* Cs2RbHf3Ge3SbO16 (Cc), (10-1) surface: r²SCAN surface energy 0.8 J/m2
* Ta₄ZnGaC(111) surface (F4̄3m): r²SCAN surface energy 2.3 J/m2
* Ga₃AlN₄ (Pmn2₁), temperature: 300, mass of: Al, mass: 69.7: Boltzmann equation in PET-MAD, on a structure that the potential relaxed and DFT didn't, with Al's mass set to 69.7 mean lattice thermal conductivity at 300 K by the Boltzmann equation in a learned potential, with one element's mass changed 187.51 W/(m K), lattice thermal conductivity in its best direction at 300 K by the Boltzmann equation in a learned potential, with one element's mass changed 191.67 W/(m K), lattice thermal conductivity in its worst direction at 300 K by the Boltzmann equation in a learned potential, with one element's mass changed 182.28 W/(m K), ratio of the best direction's lattice thermal conductivity to the worst's at 300 K by the Boltzmann equation in a learned potential, with one element's mass changed 1.05, mean lattice thermal conductivity with one isotope of each element at 300 K by the Boltzmann equation in a learned potential, with one element's mass changed 234.54 W/(m K), mean width of the phonons, as a share of their frequency, at 300 K by the Boltzmann equation in a learned potential, with one element's mass changed 0.20 %
* Si₁₉C₄ (I4̄3m): r²SCAN density 2.41 g/cm³, energy above competing phases 332 meV/atom, cohesive energy 4.95 eV/atom, states at Fermi level 0.03 per eV per atom
* alpha-PbO2-type SnO2 (Pbcn), carriers: electrons: a thermal average over PBEsol's bands (fitted to HSE06's) electrons' conductivity mass on HSE06's bands 0.225 mₑ
* TiGa₃ (I4/mmm): r²SCAN bulk modulus 112 GPa
* Dy₃PbB(310) surface (Pm3̄m): r²SCAN surface energy 1.3 J/m2
* Zr₂Mo₂GeC₃ (P6₃/mmc): linear response in r²SCAN electron-phonon coupling λ 2.64